First-principles data

With optB88-vdW//rev-vdW-DF2, we obtain for the reaction Ru(tmm)(CO)3* → Ru(CO)3* + tmm* on Ru(10-15) precovered with 2.4 tmm per nm² (1.69 nm² cell, tmm: trimethylenemethane) (remark: the same calculation in rev-vdW-DF2 missed its lab check on clean surfaces' barriers; a ligand is bound by another atom than usual; the barrier may be far too high, as the path may not begin at the reactant's lowest pose) an ETS − EIS, with the adsorbed reactant as initial state of 0.78 eV.
Calculations on the Y_Ti–Y_Ti center in anatase titanium dioxide [#141] (charge -1, spin 1/2, about C1 symmetry, nucleus: Ti with 6 O at 1.84 to 2.05 Å, 2.05 Å from the atom with the most spin) with DD-PBE0 on HSE06 geometries yield an isotropic part of the ⁴⁷Ti hyperfine tensor of 3.25 MHz, a dipolar hyperfine constant T for ⁴⁷Ti (A∥ = a_iso + 2T) of -0.19 MHz, a CQ(⁴⁷Ti) of 25.7 MHz and a site spin magnetisation (Voronoi-cell integration) of -0.026 electrons.
Calculations on interstitial Ta in beta-Si3N4 [P63/m] (net spin 2 μB at charge +1 and 1 μB at charge 0) with r²SCAN + one-dimensional multiphonon theory with HSE06 coupling (remark: other routes probably dominate; such values missed their lab check badly, and real capture can be far faster) yield a direct non-radiative multiphonon capture cross-section for electrons at 300 K, defect initially in charge state +1 of 3.7e-23 cm².
With optB88-vdW//rev-vdW-DF2, we obtain for the reaction SiBr* + H* → HBr* + Si* on Mo/Si-terminated tetragonal MoSi2(110) (remark: not checked against measurements) a ΔE of reaction with adsorbates at infinite separation of 0.85 eV.
Calculations on an ordered alloy with Al on 1 of 8 In sites in InP [F-43m] (neutral In7AlP8 cell of symmetry F-43m, in shear on (111) along [11-2], other stresses relaxed) with r²SCAN yield a stored elastic energy under 21% shear deformation of 77.2 meV atom⁻¹, a stored elastic energy under 24.5% shear deformation of 100.6 meV atom⁻¹, a stored elastic energy under 28% shear deformation of 125.8 meV atom⁻¹, a stored elastic energy under 31.5% shear deformation of 152.5 meV atom⁻¹, a stored elastic energy under 35% shear deformation of 180.2 meV atom⁻¹ and a stored elastic energy under 38.5% shear deformation of 208.3 meV atom⁻¹.
With RPBE on r²SCAN geometries, we obtain for Os diffusing by the vacancy mechanism in scandium trialuminide [#221] (on the Al sublattice, in a pair with one Al vacancy) (remark: the same calculation in r2SCAN missed its lab check) an Ea for diffusion at constant cv of 2.10 eV.
Calculations on the La_Ca–H_i center in fluorite calcium fluoride (charge 0, atom: F with 3 Ca at 2.26 to 2.39 Å and 1 La at 2.40 Å, 2.4 Å from the defect) with r²SCAN yield a ground-state q_Bader(F) of -0.83 e and a F Bader charge variation ΔQ with respect to the perfect lattice of 0.02 e.
With ωB97M-V/SMD//B3LYP-D4, we obtain for Si-Si bond oxidation in an aqueous medium with HO2⁻ as the oxidant (silicon represented by a Si(SiH3)(OH)2-SiH3 cluster) (with 1 more explicit water and 1 M etchant, oxidation over multiple steps) (remark: this method missed its lab check; the change with temperature is unreliable; rough, as its top isn't a saddle; with so few waters the barrier may be far off) an effective activation Gibbs energy at 80 °C (maximum rise above the lowest preceding minimum, reactants included) of 23.4 kJ mol⁻¹ and a log10 of the Eyring rate constant per bond (s⁻¹) at 80 °C and 1 M etchant of 9.4.
Calculations on gas-phase oxidative addition of HCl at Rh(hfac)(CO) to form RhH(hfac)Cl(CO) (hfac: hexafluoroacetylacetonate) with transition-state theory with Eckart tunneling on ωB97M-V//ωB97X-D3(BJ) (remark: this method missed its lab check on rates; in ωB97M-V at 300 °C it's limited by collisions, so only an upper bound; overstated, as the saddle lies below the reactants; may be far slower at low pressure) yield a log10 of the high-pressure-limit rate constant (cm³ molecule⁻¹ s⁻¹) at 100 °C of -9.4, a log10 of the high-pressure-limit rate constant (cm³ molecule⁻¹ s⁻¹) at 200 °C of -9.4, a log10 of the high-pressure-limit rate constant (cm³ molecule⁻¹ s⁻¹) at 300 °C of -9.3 and a log10 of the high-pressure-limit rate constant (cm³ molecule⁻¹ s⁻¹) at 400 °C of -9.4.
With r²SCAN+rVV10, we obtain for the band of the antisymmetric C-H stretch of CH3 bonded to O (the higher in wavenumber of 2 such; 3 modes per cell) at the reacting site after the step O-H* + O-Hf(OMe)3* → (O)2Hf(OMe)2* + MeOH (earlier: Hf(OMe)4 monomer binds at O-H and loses OMe as MeOH) on a-SiO2 terminated by OH at an areal density of 4.1 nm⁻² (1.5 nm² per periodic cell) (remark: such values missed their lab check in r2SCAN+rVV10; one small patch, and a learned potential made the glass; the product may have lower forms) an intensity-weighted mean harmonic frequency of 3070 1/cm, an anharmonicity-corrected wavenumber (Morse model) of 2938 1/cm and a harmonic wavenumber after deuteration (H → D) of 2276 1/cm.
With PBEsol on HSE06 geometries, we obtain for the Sn_Hf–Sn_Hf center in baddeleyite-type hafnium oxide (charge -1, spin 1/2, about C1 symmetry, nucleus: O with 3 Hf at 2.12 to 2.20 Å and 1 Sn at 2.36 Å, 2.36 Å from the atom with the most spin) (remark: this charge is never the stable one; the sign means little, as η is near 1) a ¹⁷O CQ of -0.90 MHz.
With RPBE on r²SCAN geometries, we obtain for germanium interstitial in amorphous Ru50Ti50 (initial guess: largest voids, structure relaxed, mean across sites) (remark: the same calculation in r2SCAN missed its lab check; a learned potential made the glass; single hops understate the barrier to diffusion) a smallest single-jump activation barrier of 0.98 eV.
Calculations on gaseous Sc(SH) (name: (sulfanyl)scandium) with G0W0@ωB97X-D3(BJ)//ωB97X-D3(BJ) (remark: not checked against measurements; a ground state's spin is unsure; spin-contaminated) yield a binding energy of occupied level 7, counted from the highest, with levels of like energy grouped of 38.9 eV.
Calculations on the band of the bend of OH bonded to Al (mixed with the Al-O stretch of OH bonded to Al; one mode per cell) at the reacting site after the step O-H* + SiMe3(NMe2) → O-SiMe3* + HNMe2 on AlN(10-10) with OH and H coadsorbed one per site on all first-layer Al and N atoms respectively (0.9 nm² per periodic cell) with rev-vdW-DF2 (remark: not checked against measurements; the product may have lower forms) yield an IR intensity per cell with the field normal to the surface of 18 km/mol.
With rev-vdW-DF2 with HSE06 band edges, we obtain for Cl on Sb's site in GaAlSb2 [P-4m2] (an ordered alloy, with the pure elements as reservoirs) (remark: not checked against measurements) a formation energy (EF = Eg/2) of 0.06 eV and an energetically most favorable charge state, Fermi level halfway between VBM and CBM of 0.00 e.
With r²SCAN, we obtain for a Ga atom (bonded to 4 O; 3.93 Å from the defect) at an O vacancy (charge +2; the missing O was bonded to 1 Ga and 2 Zn; nearest metals Zn at 1.8 Å, Ga at 1.9 Å, Zn at 2.2 Å, Ga at 3.1 Å and Zn at 3.4 Å) in a-GaZnO (Ga:Zn = 1:2) (remark: not checked against measurements; a learned potential made the glass; includes a lasting rearrangement of the glass; without the cell's charged background, about 0.2 eV higher per unit of positive charge; with the core hole its sign may differ) an initial-state Ga 1s core-level binding energy shift relative to the Ga average in the defect-free film of -0.32 eV and an initial-state gallium 1s core-electron binding energy minus that of the same atom without the defect of -0.09 eV.